A Ga atom (bonded to 4 O at 1.81 to 1.88 Å) (the highest in coupling of 4 such) in InGaZnO4 (amorphous, low density, 5.24 g/cm³) (undefected host, quenched structure no. 3) was studied in DFT-r2SCAN (remark: such values missed their lab check; a learned potential made the glass; the sign means little, as η is near 1), where its C_Q (e²qQ/h) of ⁷¹Ga equals 14.4 MHz and its EFG asymmetry parameter η equals 0.91.

Within HSE06-D3(BJ)//r2SCAN+rVV10 with a CCSD(T) cluster correction, the etch step (*O)3SiH + HF(g) + NH3(g) → (*O)3SiF + H2(g) + NH3(g) (HF replacing H, with NH3 as the proton's relay) on α-cristobalite SiO2(101) with 4.9 Si-H per nm² (in-plane cell area of 1.63 nm²) (remark: r2SCAN+rVV10 missed its lab check on barriers; a higher saddle may lie on the way; the saddle covers only a later part of the step) is found to have a ΔE‡ relative to the adsorbed reactants of 0.84 eV and an E(TS) − E(separated reactants) of 0.05 eV.